Calculated properties

According to PBEsol with a finer k-mesh on r²SCAN+rVV10 geometries, a ferroelectric o-phase (Pca21) ZrO2 (001) layer between two grounded Ti-terminated TiN (111) contacts (8 cation planes thick, rock-salt TiN strained to fit the film, abrupt single-domain model, polarization counted from cubic fluorite, with 1/2 F added for each outermost cation at its top interface, polarized away from the top interface) (remark: not checked against measurements; includes any change in the interface's reconstruction) has an energy change from the stoichiometric interface (relative to F2 at 0 K, uncorrected) of -4.38 eV per F added.